Computed values

| compound | space group | system | theory | computed energy band gap [eV] | measured |
|---|---|---|---|---|---|
| trigonal CaMg5Bi4 | #164 | - | WC | 0.1 | - |
| cubic Ar | #223 | at a pressure of 6 GPa | GLLB-SC | 14.0 | Ar (solid) at ambient pressure: band gap 14.2 eV (ionization to conduction band bottom) |